DFT results

crystal	space group	theory	volume [Å³/atom]
ZrTa2VSi2	Cm	PBEsol	15.8
LaBrI2	Cmcm	rVV10	37.4